Calculated properties

HSE06 run on HoOCl in Pmmn (remark: 4f levels left out) finished: theoretical least direct gap = 6.53 eV
r2SCAN+rVV10 run on In2Ge2Te5 in R-3m finished: formation energy = -0.16 eV per atom
r2SCAN+rVV10 run on LiAgFe2Te4 in I-4 finished: largest atomic moment = 3.42 μB, magnetisation = 0.00 T, lead of parallel spins over the best other order = -390 meV per magnetic atom
r²SCAN run on Ni3In2O6 in C2/m finished: bulk modulus = 152 GPa
r²SCAN run on YCoTi2N4 in P21/m finished: net magnetic moment = 0.00 μB per atom
r2SCAN+rVV10 run on Cr2SnTe5 in P3 finished: formation energy = -0.34 eV per atom
r²SCAN run on Cs3Cu2Br9 in R-3c finished: net magnetic moment = 0.00 μB per atom
HSE06+D3 run on Sc2GeSb2S8 in C2/m finished: net magnetic moment = 0.00 μB per atom